Compound, Space group, System, Functional, Remark, Surface energy per unit area [J/m^2]
ordered Hf0.5Zr0.5N, "C2/m, No. 12", "(0 1 0) slab, 6.3 Å thick film", PBEsol, -, 2.8
GeTe2 (germanium ditelluride), "I-42d, No. 122", "(1 1 0) slab, 10.3 Å thick film", SCAN, doubtful: it includes the strain energy of another functional's geometry, 0.4
Au1 La2 O1 P2, "C2/m, No. 12", "(1 1 0) slab, 11.9 Å thick film", r2SCAN, -, 1.2
LaBiO2Se, P21/m, "(010) surface, 4.1 Å film", r2SCAN+D4, -, 0.6
TiMo2Al, F-43m, "(110) surface, 6.6 Å film", PET-OMat-S (machine-learned potential), -, 2.1
C2 N2 Nb1 Ti3, "R3m, No. 160", "(11-20) slab, 7.6 Å thick film", PBEsol, -, 3.3
Mn1 Mo1 Nb1 Ta1, "F-43m, No. 216", "(1 1 0) slab, 8.8 Å thick film", SevenNet-0 (machine-learned potential), -, 2.4
TiS (titanium monosulphide), "I41md, No. 109", "(1 1 0) slab, 11.3 Å thick film", HISS, doubtful: it includes the strain energy of another functional's geometry, 1.5
BaMgSi, Pnma, "(010) surface, 4.8 Å film", PBEsol, -, 0.7
Ga1 Mg2, "P-62m, No. 189", "(10-10) slab, 18.7 Å thick film", PBEsol, -, 0.7
Sc8Ta, I4/mmm, "(001) surface, 9.0 Å film", HSE06, doubtful: it includes the strain energy of another functional's geometry, 1.2
Cs1 I3 Yb1, "Pnma, No. 62", "(1 0 0) slab, 8.6 Å thick film", r2SCAN+rVV10, doubtful: it includes the strain energy of another functional's geometry, 0.3
Cs2 Sn1 Te4 Zn2, "C2/m, No. 12", "(0 1 0) slab, 4.5 Å thick film", HSE06, -, 0.2
Ca1 In4 Ni1, "Cmcm, No. 63", "(1 1 0) slab, 8.5 Å thick film", HISS, doubtful: it includes the strain energy of another functional's geometry, 0.9
Ga1 Ir1 Sc1, "P-62m, No. 189", "(10-10) slab, 12.1 Å thick film", r2SCAN, -, 1.7
Co3 Ni2 Rh1, "P3m1, No. 156", "(11-20) slab, 5.1 Å thick film", SevenNet-l3i5 (machine-learned potential), -, 2.3
kotulskite (PdTe), P63/mmc, "(11-20) surface, 12.5 Å film", HSE12s, doubtful: it includes the strain energy of another functional's geometry, 0.4
Al2 Ga3 P4 Sb1, "R3m, No. 160", "(11-20) slab, 3.9 Å thick film", SCAN+rVV10, doubtful: it includes the strain energy of another functional's geometry, 0.7
Cu2 Se3 Si1, "Cmc21, No. 36", "(1 0 0) slab, 11.5 Å thick film", r2SCAN+D4, doubtful: it includes the strain energy of another functional's geometry, 0.3
Ge4 Se2 Sn1 Te3, "R3m, No. 160", "(11-20) slab, 6.2 Å thick film", MS-PBEl, doubtful: it includes the strain energy of another functional's geometry, 0.3
Al2 Cu1 Ti3, "P2/m, No. 10", "(0 0 1) slab, 20.5 Å thick film", EAM (force field), -, 1.3
Ag2 Au4 Ca1, "I4/mmm, No. 139", "(1 0 1) slab, 4.3 Å thick film", HSE06, doubtful: it includes the strain energy of another functional's geometry, 0.9
CsPbTlBr6, P312, "(11-20) surface, 7.5 Å film", PBEsol+D3(BJ), doubtful: it includes the strain energy of another functional's geometry, 0.2
InAsO4 (indium orthoarsenate), "I41/amd, No. 141", "(1 1 0) slab, 9.7 Å thick film", GAM, doubtful: it includes the strain energy of another functional's geometry, 0.5
Ba2 La1 Rh1, "P4/nmm, No. 129", "(1 0 0) slab, 12.3 Å thick film", PBEsol, -, 0.6
Au2 Ba3 Ge4, "C2/m, No. 12", "(0 0 1) slab, 9.0 Å thick film", r2SCAN, -, 0.7
NpCl4 (neptunium(IV) chloride), "I41/amd, No. 141", "(1 1 0) slab, 17.4 Å thick film", PBEsol, -, 0.1
Hg1 Se3 Zn2, "Cc, No. 9", "(0 1 0) slab, 6.2 Å thick film", r2SCAN+rVV10, doubtful: it includes the strain energy of another functional's geometry, 0.4
NiCu3Al3, R3m, "(11-20) surface, 4.0 Å film", HSE06, doubtful: it includes the strain energy of another functional's geometry, 1.5
La3Pd, Pnma, "(100) surface, 7.2 Å film", r2SCAN+SOC, -, 0.9
CoAl2Si2, C2/m, "(010) surface, 5.5 Å film", PET-OMat-S (machine-learned potential), -, 1.3
ordered In0.5Ga0.5Bi, "C2/m, No. 12", "(1 1 0) slab, 12.8 Å thick film", HSE12s, doubtful: it includes the strain energy of another functional's geometry, 0.4